Simulation summary

When the point defect In_Ga in Mg3Ru3Ga2B (P31m, No. 157) (1 in 6) is calculated with BEEF-vdW, the density of states N(E) averaged over approximately EF ± 0.4 eV is 0.567 states/eV per atom.

When Bi3Se4 (R-3m, No. 166) is calculated with optB88-vdW, the density of states N(E) averaged over approximately EF ± 0.4 eV is 0.386 states/eV per atom.

We ran PBEsol on CoNi3B4 (Cm, No. 8) and found that its density of states N(E) averaged over approximately EF ± 0.4 eV is 0.384 states/eV per atom and its energy relative to the composition-weighted average of NiB and CoB in their Cmcm forms is -2.185 meV per atom.

We ran rev-vdW-DF2 on YPt3P (Pm) and found that its density of states N(E) averaged over approximately EF ± 0.4 eV is 0.474 states/eV per atom.

When TiSn2TaSe6S2 (Pm, No. 6) is calculated with rev-vdW-DF2, the density of states N(E) averaged over approximately EF ± 0.4 eV is 0.293 states/eV per atom and the energy relative to the composition-weighted average of TiSn2TaS8 and TiSn2TaSe8 in their P2/m forms is -9.244 meV per atom.

We ran LDA on the point defect La_U in UNi2Al3 (Cmmm, No. 65) (1 in 6) and found that its density of states N(E) averaged over approximately EF ± 0.4 eV is 1.145 states/eV per atom, its spin polarization near the Fermi level is 8.61 %, its net spin magnetization integrated over the cell is 1.557 μB and its maximum spin magnetic moment on a single atom is 1.598 μB.

We ran LDA on the point defect Al_Sn (site 4 of 4) in Au2InSn3 (P-6m2, No. 187) (1 in 18) (remark: doubtful) and found that its density of states N(E) averaged over approximately EF ± 0.4 eV is 0.456 states/eV per atom.

When the point defect Ni_Zr× in Zr3PtNi2Zn3 (P31m, No. 157) (27-atom cell) is calculated with PBEsol, the density of states N(E) averaged over approximately EF ± 0.4 eV is 0.701 states/eV per atom.